Calculated properties

When Fe8Ga2Sn in C2/m is calculated with r2SCAN, the formation energy per atom is 0.0 eV/atom.
We ran r2SCAN on CsHoO<sub>2</sub> in P6<sub>3</sub>/mmc and found that its formation energy per atom is -2.9 eV/atom.
When Ag<sub>2</sub>GeS<sub>3</sub> in Cmc2<sub>1</sub> is calculated with HSE06+D3, the formation energy per atom is -0.3 eV/atom. When it is measured, the formation enthalpy is -198 kJ/mol, or -0.342 eV/atom (298 K, EMF).
We ran r2SCAN+rVV10 on Ba2PdCu in R3m and found that its formation energy per atom is -0.3 eV/atom.